Calculated properties

monoclinic ZrO2 (P21/c), Ru on Zr's site, charge 0, spin 1, about C1 symmetry, nucleus: Zr with 7 O at 2.05 to 2.26 Å, 3.17 Å from the atom with the most spin / DD-PBE0 on HSE06 geometries (remark: hardly checked against measurements for such a metal; the isotropic part is numerically unsure by about 3 MHz; the isotropic part lacks core polarization) / isotropic ⁹¹Zr HFCC: -10.8 MHz